DFT results

Calculations on TiTaMn₂Rh₂Al₂ [P4̄m2, tetragonal] with r²SCAN yield a net spin moment (with spin-orbit coupling) of 1.00 μB per formula unit.